At the HSE06@PBE level, CsPbCO3H [P-6m2] (at 1.5 GPa) shows a computed band gap of 1.7 eV.
According to HSE, Y5Mo2O12 [C2/m] (-1.5% uniaxial strain along [100]) has a computed band gap of 1.3 eV.
According to HSE, MgGaSiN3 [Cc] (+1% biaxial strain in the (001) plane) has a computed band gap of 4.8 eV.
At the GGA-PBEsol level, rhombohedral CsOsF<sub>6</sub> [R-3m, #166] (+1% strain applied along the [1-100] axis) shows a computed band gap of 1.2 eV.
According to HSE, cubic NaSrCoH<sub>6</sub> [F-43m, #216] has a computed band gap of 4.5 eV.
According to r²SCAN, tetragonal Au<sub>3</sub>Cu<sub>4</sub>Si [P4/mmm, #123] (under 3 GPa) has a computed band gap of 0.0 eV.
According to r2SCAN+D4, C16H11IO [P1] has a computed band gap of 2.3 eV.
At the GGA-PBEsol level, Ga6AlN2As5 [Cm] (remark: doubtful: the gap is so narrow that the bands may be crossed or inverted) shows a computed band gap of 0.1 eV.